We ran MACE-MPA-0 (machine-learned potential) on an As substitutional on N (AsN) (site 3 of 3) in Mg₂GaPN₄ (space group Pmn2₁) (sublattice concentration 1/16) and found that its energy of substitution is 3.04 eV.